r2SCAN meta-GGA gives Cd4Bi3SbO14 (space group C2/m) (remark: doubtful: the gap is so narrow that the bands may be crossed or inverted) a calculated direct gap E_g,dir of 0.056 eV.

MACE-MPA-0 (machine-learned potential) gives V₄AuAlB₂ (space group #187) an elastic stiffness c44 of 69.23 GPa, a Poisson's ratio (Hill) of 0.315, a longitudinal wave speed c_L in a polycrystal of 5.199 km s⁻¹, a transverse sound velocity v_t of the polycrystalline aggregate of 2.703 km s⁻¹ and a Θ_D (elastic) of 384.0 K.